{"formula": "CuAu-I ordered InGaAs2", "case": "S-Zn pair (SAs–ZnGa), q = 0, mostly random alloy modeled by alternating In/Ga (001) layers", "xc": "r2SCAN", "remark": "such values missed their lab check; one k-point can split like atoms by about 0.3 eV", "As 3d binding-energy shift from the defect-free crystal in the initial-state approximation (average of 2 atoms 3.1 Å from the defect center) [eV]": -0.25, "initial-state shift in As 3d core-electron binding energy (ΔCEBE) from its perfect-crystal value, for a single atom 3.2 Å from the defect center [eV]": -0.28, "As 3d binding-energy shift from the defect-free crystal in the initial-state approximation (average of 2 atoms 4.2 Å from the defect center) [eV]": 0.06, "As 3d binding-energy shift from the defect-free crystal in the initial-state approximation (average of 2 atoms 4.3 Å from the defect center) [eV]": 0.08, "initial-state shift in As 3d core-electron binding energy (ΔCEBE) from its perfect-crystal value, for a single atom 5.2 Å from the defect center [eV]": 0.06}